Computed values

When Si_Rh at the 1/2⟨110⟩ edge dislocation in rhodium (Fm3̄m) (Burgers vector 1/2⟨110⟩, line along ⟨112⟩, glide plane (111), one defect per 9.3 Å of line) is calculated with DFT-PBEsol (remark: the same calculation in r2SCAN missed its lab check in other metals), the Eb to the dislocation, positive if attractive is 0.63 eV.

We ran DFT-PBEsol on substitutional Ti on the W site at the 1/2⟨111⟩ screw dislocation in tungsten (Im3̄m) (Burgers vector 1/2⟨111⟩, line along ⟨111⟩, one defect per 8.2 Å of line) (remark: the same calculation in r2SCAN missed its lab check; only the best place tried, as it's hardly bound or is repelled) and found that its Eb to the dislocation, positive if attractive is 0.00 eV.

We ran DFT (r2SCAN) on Pt substituting for Ge at an undissociated screw dislocation in germanium (Fd3̄m) (Burgers vector 1/2⟨110⟩, line along ⟨110⟩, core structure: glide set, reconstructed with a double period, one defect per 16.1 Å of line) (remark: this method missed its lab check in Si) and found that its defect–dislocation interaction energy, attraction counted as positive, Fermi energy 0.05 eV above the valence band edge is 1.24 eV and its defect–dislocation interaction energy, attraction counted as positive, Fermi energy 0.15 eV above the valence band edge is 1.24 eV.

We ran DFT-PBEsol on Mo_Ir at the 1/2⟨110⟩ edge dislocation in iridium (Fm3̄m) (Burgers vector 1/2⟨110⟩, line along ⟨112⟩, glide plane (111), one defect per 9.4 Å of line) (remark: the same calculation in r2SCAN missed its lab check in other metals) and found that its Eb to the dislocation, positive if attractive is 0.39 eV.

We ran HSE06 on r²SCAN geometries on Sb substituting for Si at the Lomer dislocation in silicon (Fd3̄m) (Burgers vector 1/2⟨110⟩, line along ⟨110⟩, glide plane (001), core structure: 5/7 ring, one defect per 15.4 Å of line) (remark: the same calculation in r2SCAN missed its lab check; the crystal between the cell's cores is strongly sheared) and found that its defect–dislocation interaction energy, attraction counted as positive, Fermi energy 0.23 eV above the valence band edge is 0.55 eV and its defect–dislocation interaction energy, attraction counted as positive, Fermi energy 0.93 eV above the valence band edge is 0.65 eV.

When N substituting for O at a c-type threading screw dislocation (TSD) in zinc oxide (P6₃mc) (Burgers vector [0001], line along [0001], lowest core structure found, one defect per 10.4 Å of line) is calculated with DFT (r2SCAN) (remark: this method missed its lab check in Si), the Eb to the dislocation (Eb > 0 attractive), EF at midgap, q_core = +2, q_bulk = 0 is 0.99 eV, the Eb to the dislocation (q = +1, Eb > 0 attractive) is 1.74 eV, the Eb to the dislocation (q = 0, Eb > 0 attractive) is 0.75 eV and the Eb to the dislocation (q = -1, Eb > 0 attractive) is 0.57 eV.

We ran dielectric-dependent r²SCAN hybrid on r²SCAN geometries on the Ga vacancy at the threading screw (c-type) dislocation in GaN (P63mc) (Burgers vector [0001], line along [0001], lowest core structure found, one defect per 10.4 Å of line) (remark: the same calculation in r2SCAN missed its lab check in Si) and found that its Eb to the dislocation (Eb > 0 attractive), EF at midgap, q_core = +1, q_bulk = -1 is 6.44 eV.

We ran RPBE on PBEsol geometries on Sb_Cu at the 1/2⟨110⟩ edge dislocation in copper (Fm3̄m) (Burgers vector 1/2⟨110⟩, line along ⟨112⟩, glide plane (111), one defect per 8.7 Å of line) (remark: the same calculation in r2SCAN missed its lab check) and found that its Eb to the dislocation, positive if attractive is 0.40 eV.

We ran DFT (r2SCAN) on silicon interstitial at the 90-degree C-core basal-plane Shockley partial in silicon carbide (P6₃mc) (4H polytype, Burgers vector 1/3⟨1-100⟩, line along ⟨11-20⟩, glide plane (0001), core structure: glide set, with the double-period reconstruction, one defect per 12.3 Å of line) (remark: this method missed its lab check in Si) and found that its defect–dislocation interaction energy, attraction counted as positive, Fermi energy 0.48 eV above the valence band edge is 4.83 eV and its defect–dislocation interaction energy, attraction counted as positive, Fermi energy 2.4 eV above the valence band edge is 7.36 eV.

When F interstitial at the 60° 1/2⟨110⟩ dislocation in aluminum (Fm3̄m) (Burgers vector 1/2⟨110⟩, line along ⟨110⟩, glide plane (111), one defect per 8.5 Å of line) is calculated with r²SCAN on PBEsol geometries (remark: this method missed its lab check), the Eb to the dislocation, positive if attractive is 0.70 eV.

We ran RPBE on Mg substituting for Co at the basal ⟨a⟩ edge dislocation in cobalt (P6₃/mmc) (Burgers vector 1/3⟨11-20⟩, line along ⟨1-100⟩, glide plane (0001), one defect per 8.7 Å of line) (remark: the same calculation in r2SCAN missed its lab check in other metals) and found that its Eb to the dislocation, positive if attractive is 0.56 eV.

When N in an interstitial site at an edge ⟨a⟩ dislocation on the basal plane of ruthenium (P6₃/mmc) (Burgers vector 1/3⟨11-20⟩, line along ⟨1-100⟩, glide plane (0001), one defect per 9.3 Å of line) is calculated with r²SCAN on PBEsol geometries (remark: this method missed its lab check in other metals), the Eb to the dislocation, positive if attractive is 2.01 eV.

We ran r²SCAN on PBEsol geometries on substitutional Ge on the Ta site at the 1/2⟨111⟩ screw dislocation in tantalum (Im3̄m) (Burgers vector 1/2⟨111⟩, line along ⟨111⟩, one defect per 8.5 Å of line) (remark: this method missed its lab check) and found that its Eb to the dislocation, positive if attractive is 0.46 eV.

We ran HSE06 on r²SCAN geometries on substitutional Ga on the Al site at a mixed-type threading dislocation with b = a + c in aluminum nitride (P6₃mc) (Burgers vector 1/3⟨11-23⟩, line along [0001], glide plane (1-100), lowest core structure found, one defect per 10.0 Å of line) (remark: the same calculation in r2SCAN missed its lab check in Si; may not be converged with the cell's size) and found that its Eb to the dislocation (q = 0, Eb > 0 attractive) is 0.29 eV.

We ran HSE06 on r²SCAN geometries on C_As at the As core of the 30° Shockley partial dislocation in gallium arsenide (F4̄3m) (Burgers vector 1/6⟨112⟩, line along ⟨110⟩, glide plane (111), core structure: glide set, with its core atoms paired along the line, one defect per 16.0 Å of line) (remark: the same calculation in r2SCAN missed its lab check in Si; includes the potential of a charged line, which depends on the cell) and found that its Eb to the dislocation (q = -1, Eb > 0 attractive) is 0.55 eV.

We ran DFT-PBEsol on Mn on Nb's site at the 1/2⟨111⟩ edge dislocation in Nb (Im-3m) (Burgers vector 1/2⟨111⟩, line along ⟨112⟩, glide plane (110), one defect per 8.0 Å of line) (remark: the same calculation in r2SCAN missed its lab check in other metals) and found that its Eb to the dislocation, positive if attractive is 0.65 eV.

We ran DFT-PBEsol on Ag on Ti's site at the prismatic ⟨a⟩ edge dislocation in Ti (P63/mmc) (Burgers vector 1/3⟨11-20⟩, line along [0001], glide plane (1-100), one defect per 9.2 Å of line) (remark: the same calculation in r2SCAN missed its lab check in other metals) and found that its Eb to the dislocation, positive if attractive is 0.27 eV.

We ran HSE06 on r²SCAN geometries on Be substituting for Ga at an undissociated screw dislocation in gallium phosphide (F4̄3m) (Burgers vector 1/2⟨110⟩, line along ⟨110⟩, core structure: glide set, reconstructed with a double period, one defect per 15.4 Å of line) (remark: the same calculation in r2SCAN missed its lab check in Si) and found that its Eb to the dislocation (q = -1, Eb > 0 attractive) is 0.10 eV.

When substitutional Mg on the Mo site at the 1/2⟨111⟩ screw dislocation in molybdenum (Im3̄m) (Burgers vector 1/2⟨111⟩, line along ⟨111⟩, one defect per 8.1 Å of line) is calculated with r²SCAN on PBEsol geometries (remark: this method missed its lab check in other metals), the Eb to the dislocation, positive if attractive is 0.44 eV.